Relaxed structures from a DFT study of these cases:
- an N vacancy with added 2 H near the interface of Si3N4 on Si(001)
- an N vacancy near the interface of Si3N4 on Si(001)

They can include metastable forms and reference structures, such as a clean host or a free molecule. Learned potentials proposed many of the starting structures, and made any amorphous part.

A periodic cell (H20N71Si163, charge +1), relaxed in r2SCAN:
254
Lattice="11.5491 0 0 0 11.5491 0 0.5542 0.4135 28.1478" pbc="T T T"
N 6.863 3.516 0.025
N 11.4 5.007 0.083
Si 6.567 8.94 0.057
N 6.545 10.63 0.108
H 0.118 5.965 0.277
N 4.043 3.931 0.481
N 4.155 0.2 0.576
Si 9.714 0.445 0.792
Si 9.93 4.533 0.982
Si 9.72 8.456 0.976
Si 2.483 3.45 1.158
Si 5.653 3.79 1.224
Si 2.544 11.504 1.249
Si 2.813 7.718 1.328
Si 5.649 11.406 1.419
Si 5.21 7.82 1.548
Si 9.971 2.352 2.219
Si 2.126 5.658 2.348
Si 9.769 6.374 2.371
Si 5.892 5.8 2.514
Si 9.634 10.197 2.483
Si 5.995 1.909 2.583
Si 2.165 9.625 2.584
Si 2.267 1.793 2.711
Si 5.724 9.667 2.93
Si 8.039 2.155 3.728
Si 0.183 6.05 3.701
Si 0.201 2.14 3.793
Si 7.878 6.047 3.775
Si 0.1 9.879 3.772
Si 3.969 5.766 3.889
Si 7.83 9.845 3.956
Si 4.147 1.925 4.06
Si 3.846 9.729 4.222
Si 0.183 4.105 5.111
Si 7.931 4.075 5.118
Si 0.166 7.921 5.143
Si 0.166 0.219 5.199
Si 7.895 0.266 5.23
Si 7.856 7.884 5.244
Si 4.048 3.924 5.303
Si 3.952 7.696 5.32
Si 4.007 0.116 5.497
Si 9.829 4.059 6.518
Si 9.81 0.178 6.604
Si 2.063 4.031 6.564
Si 6.021 4.032 6.561
Si 2.022 7.845 6.613
Si 5.932 7.838 6.601
Si 9.811 7.859 6.556
Si 2.014 0.2 6.691
Si 6.014 0.185 6.688
Si 9.812 2.152 7.916
Si 9.814 5.95 7.937
Si 5.978 2.149 7.981
Si 2.04 2.154 7.987
Si 2.054 5.932 7.96
Si 5.969 5.933 7.96
Si 2.066 9.766 7.977
Si 5.971 9.756 7.977
Si 9.806 9.768 7.954
Si 4.009 2.16 9.295
Si 7.911 2.156 9.316
Si 11.686 2.155 9.348
Si 11.711 5.936 9.338
Si 4.009 5.961 9.286
Si 7.889 5.954 9.312
Si 7.884 9.743 9.341
Si 4.018 9.778 9.308
Si 11.715 9.748 9.354
Si 4.015 0.192 10.595
Si 7.891 0.19 10.6
Si 11.713 0.18 10.624
Si 4.001 4.076 10.681
Si 7.883 4.074 10.713
Si 11.714 4.065 10.741
Si 7.874 7.825 10.74
Si 11.724 7.821 10.748
Si 4.014 7.851 10.7
Si 5.951 0.23 11.918
Si 2.099 0.216 11.954
Si 5.92 4.095 12.04
Si 9.797 11.681 11.965
Si 2.11 4.089 12.093
Si 9.797 4.081 12.092
Si 2.116 7.838 12.12
Si 5.92 7.837 12.099
Si 9.796 7.794 12.112
Si 5.885 2.135 13.306
Si 9.802 2.068 13.265
Si 2.075 9.867 13.323
Si 5.986 9.879 13.274
Si 2.136 2.115 13.351
Si 9.801 9.772 13.356
Si 2.135 5.937 13.599
Si 5.886 5.922 13.558
Si 9.801 5.927 13.596
Si 7.852 2.018 14.53
Si 11.718 2.049 14.597
Si 4.051 10.03 14.557
Si 7.87 9.745 14.681
Si 11.716 9.806 14.713
Si 4.023 2.206 14.774
Si 7.811 5.853 14.926
Si 11.759 5.945 14.99
Si 4.025 5.94 15.103
Si 7.864 11.723 15.935
Si 4.131 8.231 15.96
Si 11.655 11.755 16.025
Si 4.031 0.294 16.103
Si 7.851 3.74 16.076
Si 11.68 3.815 16.108
Si 7.79 7.873 16.155
Si 11.853 8.006 16.24
Si 3.974 3.822 16.55
H 9.623 9.817 17.143
Si 9.699 0.686 17.299
Si 9.762 3.148 17.3
Si 9.764 8.328 17.308
Si 2.022 0.284 17.382
Si 2.375 8.72 17.378
Si 6.033 11.688 17.382
Si 5.916 8.527 17.453
Si 6.145 3.196 17.623
Si 1.786 3.367 17.724
N 6.076 10.125 18.181
N 2.158 10.296 18.243
N 6.251 1.529 18.474
N 1.686 1.687 18.494
N 2.772 7.5 18.561
N 5.654 7.374 18.729
H 6.391 6.682 18.826
N 9.73 3.957 18.917
N 6.577 4.318 18.943
N 1.276 4.586 18.93
H 11.585 7.326 18.924
H 6.821 10.091 18.888
N 3.94 5.13 19.396
Si 4.172 6.858 19.391
N 11.208 9.917 19.449
Si 9.99 11.168 19.413
Si 1.36 7.46 19.561
Si 9.896 8.722 19.616
Si 8.141 4.059 19.694
H 4.088 2.261 19.815
Si 11.286 4.252 19.753
Si 1.327 10.221 19.786
Si 0.849 1.395 20.064
Si 5.25 4.286 20.117
N 8.823 10.086 20.136
Si 6.301 1.62 20.247
N 10.75 0.851 20.273
Si 2.389 4.999 20.259
H 10.146 1.633 20.495
N 4.787 2.598 20.486
N 0.514 2.95 20.637
N 1.717 8.832 20.584
N 7.614 2.654 20.7
N 1.705 6.439 20.823
H 4.064 9.844 20.847
N 1.75 11.61 20.814
N 9.335 7.752 20.975
H 6.211 8.649 21.001
N 8.351 5.045 21.11
N 4.188 7.156 21.174
N 10.937 5.062 21.272
N 5.806 0.552 21.502
Si 2.634 7.781 21.547
H 6.548 5.467 21.627
Si 8.409 9.21 21.588
N 5.691 4.919 21.658
Si 9.593 6.143 21.681
N 6.691 9.212 21.702
N 3.021 4.529 21.807
N 4.038 10.043 21.846
Si 11.281 3.483 22.044
Si 8.281 3.577 22.009
Si 4.327 1.582 22.197
Si 4.279 5.717 22.206
Si 5.694 10.506 22.246
Si 2.857 11.29 22.211
N 9.783 2.777 22.349
H 11.595 8.763 22.502
Si 2.631 3.198 22.81
H 11.054 11.546 22.779
N 2.432 8.026 23.149
N 11.311 7.959 23.051
N 0.897 3.01 23.176
N 8.986 9.518 23.235
N 9.293 6.388 23.421
H 5.975 2.821 23.509
N 7.957 3.756 23.718
N 8.221 0.908 23.83
N 5.383 2.029 23.819
Si 9.826 8.059 23.841
N 2.166 10.784 23.802
N 10.925 11.498 23.79
Si 9.125 2.374 23.881
N 4.239 5.934 23.924
Si 1.098 7.407 23.934
N 6.003 10.787 23.978
N 1.339 5.77 24.113
Si 9.264 11.046 24.17
H 4.461 7.871 24.251
Si 6.603 0.784 24.448
N 3.07 3.559 24.425
Si 2.692 9.186 24.358
Si 8.401 5.297 24.49
H 0.599 5.26 24.591
N 4.321 8.755 24.729
Si 0.492 2.726 24.804
Si 2.821 5.238 24.772
Si 0.844 11.505 24.75
N 7.053 6.267 24.896
N 10.318 2.495 25.02
Si 5.498 5.636 25.042
Si 4.405 2.821 25.171
N 1.409 8.396 25.341
Si 5.563 9.722 25.298
N 1.326 1.456 25.512
N 10.103 8.375 25.561
N 5.254 4.13 25.823
N 8.821 10.821 25.843
N 11.974 4.048 25.894
N 9.13 4.837 26.003
N 11.913 10.692 26.129
N 6.576 0.971 26.168
Si 10.332 3.679 26.233
N 3.921 1.685 26.326
N 6.995 8.823 26.272
Si 11.671 9.016 26.267
Si 8.828 9.21 26.358
N 2.822 5.357 26.512
Si 6.794 7.061 26.453
N 4.743 10.547 26.515
N 5.212 6.516 26.585
Si 5.043 0.589 27.015
Si 2.293 1.687 26.954
H 4.062 9.992 27.018
Si 8.013 11.918 27.029
Si 4.447 5.079 27.105
Si 1.426 4.557 27.163
H 10.287 3.208 27.612
Si 8.603 5.051 27.679
N 7.832 6.563 27.676
Si 11.994 11.06 27.815
N 9.037 1.318 27.887
N 2.077 3.164 27.929
H 2.989 8.322 28.044
N 11.6 9.24 28.025
N 2.032 11.861 28.002
H 7.755 2.96 28.127
H 8.408 7.289 28.089
N 8.845 8.999 28.067

A periodic cell (H20N71Si163, charge +1), relaxed in r2SCAN:
254
Lattice="11.5491 0 0 0 11.5491 0 0.5542 0.4135 28.1478" pbc="T T T"
N 6.864 3.517 0.021
N 11.4 5.014 0.081
Si 6.573 8.942 0.062
N 6.557 10.632 0.117
H 0.118 5.97 0.282
N 4.046 3.94 0.476
N 4.162 0.207 0.573
Si 9.721 0.449 0.804
Si 9.931 4.534 0.978
Si 9.725 8.456 0.985
Si 2.486 3.461 1.154
Si 5.655 3.794 1.219
Si 2.552 11.512 1.246
Si 2.816 7.724 1.324
Si 5.653 11.409 1.42
Si 5.212 7.824 1.548
Si 9.974 2.358 2.221
Si 2.125 5.664 2.342
Si 9.769 6.374 2.37
Si 5.892 5.802 2.512
Si 9.634 10.199 2.487
Si 5.996 1.913 2.581
Si 2.164 9.632 2.578
Si 2.269 1.801 2.706
Si 5.72 9.67 2.931
Si 8.038 2.159 3.725
Si 0.183 6.052 3.698
Si 0.204 2.144 3.792
Si 7.876 6.049 3.773
Si 0.101 9.883 3.769
Si 3.966 5.77 3.884
Si 7.826 9.848 3.955
Si 4.146 1.929 4.056
Si 3.841 9.732 4.219
Si 0.18 4.108 5.108
Si 7.927 4.078 5.114
Si 0.162 7.924 5.138
Si 0.163 0.222 5.195
Si 7.89 0.27 5.225
Si 7.851 7.886 5.24
Si 4.042 3.927 5.298
Si 3.945 7.698 5.316
Si 4.001 0.12 5.492
Si 9.824 4.061 6.512
Si 9.806 7.861 6.55
Si 9.805 0.18 6.598
Si 2.058 4.033 6.561
Si 6.015 4.034 6.554
Si 2.015 7.847 6.609
Si 5.925 7.84 6.594
Si 2.009 0.203 6.687
Si 6.007 0.188 6.681
Si 9.805 2.153 7.908
Si 9.805 5.952 7.929
Si 9.797 9.771 7.946
Si 2.031 2.156 7.982
Si 5.968 2.151 7.972
Si 2.046 5.935 7.957
Si 5.959 5.934 7.952
Si 2.057 9.768 7.972
Si 5.962 9.758 7.968
Si 4 2.161 9.287
Si 7.901 2.156 9.304
Si 11.676 2.155 9.342
Si 11.7 5.937 9.331
Si 4.001 5.962 9.28
Si 7.878 5.954 9.3
Si 7.873 9.744 9.33
Si 11.704 9.75 9.347
Si 4.009 9.78 9.3
Si 4.004 0.193 10.586
Si 7.877 0.191 10.588
Si 11.698 0.181 10.619
Si 3.989 4.075 10.672
Si 7.87 4.073 10.697
Si 11.7 4.066 10.733
Si 7.857 7.825 10.725
Si 11.71 7.822 10.74
Si 4.004 7.853 10.692
Si 2.087 0.216 11.945
Si 5.939 0.232 11.909
Si 5.91 4.091 12.028
Si 9.777 11.682 11.956
Si 2.097 4.088 12.081
Si 9.778 4.08 12.078
Si 2.104 7.838 12.108
Si 5.909 7.838 12.091
Si 9.774 7.791 12.096
Si 2.122 2.114 13.34
Si 5.873 2.135 13.299
Si 9.775 2.071 13.255
Si 9.77 9.767 13.339
Si 2.062 9.866 13.312
Si 5.972 9.882 13.266
Si 5.873 5.917 13.542
Si 2.123 5.937 13.583
Si 9.776 5.926 13.578
Si 7.832 2.025 14.535
Si 4.038 10.027 14.549
Si 11.696 2.05 14.574
Si 7.849 9.753 14.683
Si 11.687 9.796 14.683
Si 4.009 2.21 14.762
Si 7.79 5.849 14.916
Si 11.737 5.942 14.958
Si 4.015 5.926 15.085
Si 4.139 8.212 15.934
Si 7.839 11.731 15.946
Si 11.603 11.744 15.985
Si 4.02 0.296 16.086
Si 7.812 3.746 16.084
Si 11.657 3.821 16.077
Si 7.759 7.869 16.144
Si 11.825 7.996 16.207
Si 3.967 3.821 16.545
H 9.595 9.817 17.123
Si 1.98 0.263 17.301
Si 9.681 0.716 17.302
Si 9.742 3.177 17.283
Si 9.735 8.328 17.28
Si 2.366 8.672 17.323
Si 6.008 11.705 17.398
Si 5.898 8.526 17.463
Si 6.113 3.2 17.655
Si 1.77 3.373 17.678
N 6.056 10.129 18.173
N 2.151 10.264 18.166
N 1.607 1.671 18.411
N 6.23 1.545 18.478
N 2.749 7.468 18.529
N 5.64 7.378 18.749
H 6.333 6.634 18.781
H 11.546 7.274 18.845
N 9.722 3.994 18.889
N 1.271 4.569 18.904
H 6.776 10.1 18.904
N 6.544 4.31 18.974
N 3.94 5.13 19.419
Si 4.15 6.859 19.396
N 11.186 9.915 19.365
Si 9.978 11.176 19.41
Si 1.317 7.398 19.486
Si 9.874 8.717 19.588
Si 8.128 4.064 19.686
Si 11.269 4.265 19.731
Si 1.299 10.142 19.669
Si 0.796 1.427 19.964
N 8.832 10.085 20.137
H 2.76 11.813 20.124
Si 5.222 4.241 20.194
Si 2.393 4.959 20.24
Si 6.285 1.67 20.265
N 10.787 0.773 20.36
N 1.63 8.785 20.539
N 4.863 2.614 20.641
N 0.494 2.948 20.605
N 1.881 11.627 20.625
H 10.196 1.509 20.746
N 7.685 2.64 20.668
N 1.629 6.382 20.77
H 6.277 8.769 20.907
N 9.362 7.755 20.969
N 8.357 5.052 21.101
N 4.088 7.206 21.179
N 10.932 5.056 21.264
N 5.902 0.553 21.515
Si 2.478 7.696 21.519
H 6.53 5.617 21.585
Si 8.442 9.207 21.597
N 5.699 5.038 21.662
Si 9.592 6.141 21.674
N 6.731 9.198 21.715
N 3.02 4.556 21.819
H 4.123 9.078 21.94
N 4.166 10.091 21.949
Si 11.289 3.487 22.029
Si 8.299 3.573 21.986
Si 4.41 1.678 22.1
Si 4.264 5.763 22.211
N 9.802 2.764 22.34
Si 5.807 10.554 22.252
Si 3.034 11.278 22.383
H 11.582 8.795 22.538
Si 2.65 3.194 22.799
H 11.055 11.562 22.791
N 11.311 7.973 23.066
N 2.402 8.075 23.117
N 0.908 3.02 23.159
N 9.004 9.522 23.245
N 9.298 6.395 23.417
H 6.024 2.839 23.538
N 7.981 3.762 23.701
N 8.248 0.922 23.848
N 5.417 2.05 23.827
N 2.178 10.798 23.847
N 10.936 11.495 23.802
Si 9.143 2.386 23.876
N 4.226 5.969 23.933
Si 1.095 7.428 23.95
Si 9.825 8.059 23.854
N 6.093 10.788 24.004
N 1.347 5.793 24.107
Si 9.269 11.053 24.185
H 4.463 7.861 24.29
N 3.075 3.569 24.42
Si 2.7 9.183 24.379
Si 6.628 0.806 24.463
Si 8.403 5.299 24.481
H 0.6 5.278 24.57
N 4.332 8.769 24.729
Si 0.509 2.748 24.792
Si 2.822 5.245 24.772
Si 0.837 11.527 24.776
N 7.058 6.273 24.893
N 10.339 2.509 25.012
Si 5.497 5.652 25.037
Si 4.418 2.83 25.158
Si 5.59 9.734 25.296
N 1.422 8.404 25.356
N 1.33 1.474 25.513
N 10.112 8.377 25.573
N 5.254 4.147 25.816
N 11.985 4.07 25.883
N 8.833 10.824 25.857
N 9.133 4.838 25.998
N 11.915 10.7 26.144
N 6.594 0.995 26.185
Si 10.346 3.69 26.226
N 3.93 1.698 26.32
N 7.006 8.824 26.277
Si 11.676 9.024 26.282
Si 8.835 9.212 26.369
N 2.824 5.371 26.512
Si 6.802 7.063 26.453
N 4.761 10.563 26.506
N 5.216 6.53 26.584
Si 5.056 0.607 27.012
Si 2.304 1.7 26.953
H 4.083 10.009 27.013
Si 8.023 11.925 27.04
Si 4.45 5.091 27.101
Si 1.431 4.569 27.161
H 10.31 3.213 27.604
Si 8.607 5.049 27.673
N 7.838 6.562 27.676
Si 12.003 11.067 27.83
N 9.051 1.325 27.894
N 2.08 3.175 27.926
H 2.997 8.33 28.039
N 11.608 9.243 28.037
N 2.041 11.872 27.999
H 7.756 2.961 28.126
H 8.414 7.287 28.092
N 8.851 8.997 28.076

A periodic cell (H20N71Si163, charge +1), relaxed in r2SCAN:
254
Lattice="11.5491 0 0 0 11.5491 0 0.5542 0.4135 28.1478" pbc="T T T"
N 6.857 3.52 0.02
N 11.393 5.036 0.085
Si 6.578 8.936 0.066
N 6.535 10.625 0.091
H 0.11 5.989 0.299
N 4.039 3.925 0.472
N 4.149 0.176 0.552
Si 9.686 0.453 0.806
Si 9.927 4.538 0.979
Si 9.723 8.454 1
Si 2.478 3.47 1.159
Si 5.645 3.788 1.216
Si 2.546 11.51 1.243
Si 2.812 7.725 1.323
Si 5.641 11.399 1.4
Si 5.208 7.819 1.547
Si 9.961 2.36 2.221
Si 2.121 5.667 2.345
Si 9.761 6.371 2.378
Si 5.884 5.797 2.51
Si 9.621 10.202 2.494
Si 5.986 1.904 2.571
Si 2.156 9.632 2.578
Si 2.266 1.801 2.703
Si 5.715 9.67 2.924
Si 8.026 2.156 3.724
Si 0.178 6.05 3.701
Si 0.197 2.139 3.787
Si 7.865 6.046 3.775
Si 0.093 9.883 3.771
Si 3.962 5.77 3.886
Si 7.815 9.845 3.959
Si 4.142 1.927 4.054
Si 3.836 9.733 4.215
Si 0.175 4.103 5.106
Si 7.918 4.074 5.115
Si 0.156 7.923 5.14
Si 0.158 0.221 5.197
Si 7.883 0.269 5.227
Si 7.843 7.883 5.243
Si 4.037 3.925 5.298
Si 3.94 7.699 5.315
Si 3.996 0.119 5.491
Si 9.818 4.057 6.511
Si 9.799 0.178 6.598
Si 2.053 4.03 6.56
Si 6.008 4.032 6.557
Si 2.011 7.847 6.61
Si 5.918 7.839 6.597
Si 9.799 7.859 6.551
Si 2.005 0.201 6.688
Si 6.001 0.187 6.682
Si 9.8 2.151 7.91
Si 9.8 5.949 7.929
Si 9.793 9.769 7.948
Si 5.963 2.149 7.974
Si 2.027 2.154 7.983
Si 2.042 5.933 7.956
Si 5.953 5.933 7.954
Si 2.053 9.767 7.973
Si 5.957 9.758 7.971
Si 3.996 2.159 9.289
Si 7.897 2.154 9.306
Si 11.672 2.153 9.343
Si 11.696 5.935 9.331
Si 3.996 5.96 9.282
Si 7.874 5.953 9.301
Si 7.869 9.743 9.333
Si 11.7 9.748 9.349
Si 4.005 9.778 9.302
Si 4.001 0.191 10.589
Si 7.874 0.189 10.591
Si 11.696 0.18 10.622
Si 3.987 4.073 10.675
Si 7.867 4.071 10.698
Si 11.697 4.064 10.734
Si 7.854 7.823 10.727
Si 11.707 7.82 10.741
Si 4.001 7.852 10.694
Si 2.085 0.214 11.947
Si 5.936 0.231 11.913
Si 5.908 4.088 12.029
Si 9.775 11.681 11.96
Si 2.094 4.085 12.083
Si 9.776 4.078 12.08
Si 2.101 7.837 12.11
Si 5.906 7.837 12.094
Si 9.772 7.79 12.099
Si 2.121 2.113 13.342
Si 5.873 2.134 13.303
Si 9.773 2.07 13.26
Si 9.767 9.765 13.343
Si 2.06 9.864 13.315
Si 5.971 9.881 13.27
Si 5.872 5.915 13.543
Si 2.123 5.935 13.585
Si 9.774 5.923 13.58
Si 7.832 2.023 14.542
Si 11.696 2.049 14.578
Si 4.036 10.024 14.552
Si 7.848 9.753 14.689
Si 11.686 9.794 14.686
Si 4.009 2.211 14.765
Si 7.789 5.846 14.919
Si 11.738 5.938 14.959
Si 4.015 5.921 15.086
Si 4.144 8.206 15.935
Si 7.839 11.73 15.956
Si 11.598 11.742 15.989
Si 4.023 0.297 16.086
Si 7.811 3.746 16.089
Si 11.661 3.819 16.083
Si 7.757 7.867 16.147
Si 11.825 7.99 16.206
Si 3.973 3.819 16.551
H 9.596 9.814 17.124
Si 1.98 0.259 17.293
Si 9.682 0.723 17.312
Si 9.744 3.184 17.287
Si 9.736 8.324 17.277
Si 2.369 8.657 17.319
Si 6.006 11.709 17.408
Si 5.898 8.526 17.47
Si 6.117 3.201 17.666
Si 1.776 3.375 17.685
N 6.048 10.129 18.179
N 2.16 10.257 18.156
N 1.61 1.66 18.419
N 6.227 1.548 18.484
N 2.748 7.46 18.534
H 6.328 6.627 18.779
H 11.545 7.262 18.849
N 5.642 7.38 18.759
N 9.728 4.006 18.888
N 1.279 4.57 18.915
H 6.758 10.102 18.919
N 6.551 4.315 18.977
N 11.19 9.911 19.344
N 3.949 5.127 19.429
Si 4.152 6.854 19.404
Si 9.984 11.173 19.417
Si 1.317 7.385 19.49
Si 9.879 8.71 19.583
Si 1.299 10.123 19.644
Si 8.136 4.066 19.693
Si 11.271 4.268 19.734
Si 0.794 1.431 19.966
N 8.845 10.076 20.14
H 2.761 11.829 20.054
Si 5.239 4.239 20.211
Si 6.303 1.666 20.28
Si 2.403 4.958 20.252
N 10.807 0.745 20.389
N 1.625 8.783 20.536
N 0.486 2.945 20.604
N 1.921 11.613 20.614
N 4.897 2.616 20.683
N 7.702 2.643 20.66
H 10.219 1.478 20.795
N 1.632 6.383 20.785
H 6.298 8.74 20.881
N 9.382 7.749 20.969
N 8.362 5.051 21.108
N 4.083 7.216 21.189
N 10.935 5.055 21.268
N 5.976 0.529 21.513
Si 2.476 7.704 21.525
H 6.537 5.662 21.57
Si 8.451 9.191 21.593
N 5.713 5.075 21.651
Si 9.594 6.136 21.679
N 6.743 9.158 21.7
N 3.031 4.555 21.824
H 4.151 9.076 21.788
N 4.197 10.086 21.892
Si 11.273 3.482 22.029
Si 8.285 3.57 21.997
Si 4.5 1.719 22.195
Si 4.273 5.76 22.217
Si 5.851 10.537 22.238
Si 3.112 11.334 22.185
N 9.796 2.744 22.335
H 11.565 8.806 22.522
Si 2.652 3.186 22.801
H 11.043 11.631 22.794
N 11.312 8 23.08
N 2.381 8.164 23.11
N 0.901 3.033 23.153
N 8.997 9.518 23.244
N 9.309 6.403 23.424
N 8.015 3.781 23.709
N 5.284 1.914 23.827
N 10.934 11.462 23.794
N 8.238 0.935 23.854
Si 9.136 2.397 23.884
N 4.23 5.972 23.934
Si 9.823 8.063 23.86
Si 1.099 7.467 23.954
N 6.145 10.755 23.98
N 2.33 10.91 23.971
N 1.369 5.835 24.104
H 4.526 7.848 24.24
Si 9.226 11.055 24.177
Si 6.563 0.853 24.402
N 3.051 3.569 24.427
Si 2.764 9.144 24.431
H 0.604 5.314 24.527
Si 8.411 5.3 24.484
H 3.007 11.492 24.494
N 4.39 8.737 24.721
Si 0.52 2.791 24.787
Si 2.831 5.242 24.775
Si 0.745 11.581 24.838
N 7.063 6.274 24.89
N 10.352 2.516 25.007
Si 5.511 5.623 25.029
Si 4.437 2.792 25.087
Si 5.637 9.735 25.278
N 1.439 8.44 25.371
N 1.311 1.497 25.53
N 10.122 8.38 25.582
N 5.243 4.123 25.796
N 11.981 4.104 25.879
N 8.823 10.819 25.851
N 9.136 4.842 26.008
N 6.571 0.996 26.154
Si 10.348 3.694 26.226
N 11.873 10.713 26.175
N 3.904 1.72 26.332
N 7.01 8.819 26.287
Si 11.672 9.03 26.304
Si 8.838 9.214 26.376
N 4.717 10.578 26.428
N 2.826 5.376 26.514
Si 6.8 7.052 26.452
N 5.225 6.502 26.584
Si 5.036 0.615 26.982
Si 2.298 1.73 26.976
H 4.135 9.986 27.01
Si 7.993 11.931 27.01
Si 4.454 5.059 27.085
Si 1.425 4.595 27.162
H 10.327 3.208 27.603
Si 8.603 5.05 27.677
N 7.838 6.566 27.681
N 9.026 1.318 27.882
N 2.054 3.197 27.942
Si 11.985 11.078 27.866
H 2.993 8.33 28.038
N 2.019 11.888 28.007
H 7.741 2.962 28.109
H 8.422 7.289 28.085
N 8.857 9 28.083
N 11.615 9.244 28.057
